Calculated properties

PBEsol gives Pb replacing In (PbIn) (site 1 of 5) in ordered BaIn3.5Al0.5 (C222) (1-in-21 replacement) a substitution energy of 0.28 eV.

PET-OMAD-S (machine-learned potential) predicts that Ta4Mo3Ir (Pmmm) has a bulk modulus of 234 GPa.

r2SCAN gives Cu3Al2GaTe6 (P31m) a density of 5.414 g/cm³, a mean distance to the nearest neighbour of 2.569 Å, a lattice constant a of 7.382 Å, a lattice constant c of 7.019 Å, a mean distance from Ga to its 4 nearest neighbours of 2.709 Å and a mean distance from Al to its 4 nearest neighbours of 2.675 Å.

SOGGA gives a neutral Ni antisite on the Ga site (NiGa) (4-fold site) in Y2Ni4Ga3Si (P-4m2) (relative to the pure elements, supercell of 30 atoms) (remark: doubtful: it includes the strain energy of another functional's geometry) a defect formation energy of 1.02 eV.

r2SCAN gives a neutral Co interstitial (Co_i) in Zr6CoAs2 (P31m) (relative to the pure elements, supercell of 27 atoms) a defect formation energy of 1.58 eV.

rev-vdW-DF2 predicts that As replacing Ge (AsGe) in Ni7GeSb2P2 (I4/mmm) (1-in-4 replacement) has a density of states within about 0.4 eV of the Fermi level of 0.469 states/eV per atom.

GAM gives Y4In2O (P21/m) (remark: doubtful: it includes the strain energy of another functional's geometry) an energy of formation of -0.85 eV/atom.

r2SCAN predicts that Pb replacing Rh (PbRh) in YRhF6 (R-3) (1-in-4 replacement) has a lattice constant a of 5.313 Å, a lattice constant c of 15.02 Å, a mean distance from the doped site to its 6 nearest neighbours of 2.220 Å and a change in volume per atom of 4.449 %.